Calculated properties

Al5 Ge1 Ru4 (Cmmm, No. 65) | LAK (remark: doubtful: it includes the strain energy of another functional's geometry) | formation energy: -0.69 eV per atom
Au2CdGeSe3Te (Cm) | SOGGA | formation energy: -0.10 eV per atom